Calculated properties

r2SCAN+rVV10 gives a surface Ge atom (bonded to 3 Ge, and to F of the adsorbate; 0.4 Å below the adsorbate-free surface's top heavy atom) beside reacted SF4 (split into F2S (on Ge) and 2 × F (on Ge)) on Ge(100)-p(2×2) (clean, buckled dimers) (at a coverage of 0.78/nm²) (remark: other products may be lower) a shortest Ge–Ge bond length of 2.48 angstrom, a maximum Ge–Ge bond length of 2.58 angstrom and a length of the Ge-F bond to the adsorbed species of 1.77 angstrom.